tetragonal Li4Pd3 (I4/mmm) | r2SCAN meta-GGA | shear modulus 25 GPa | E 66 GPa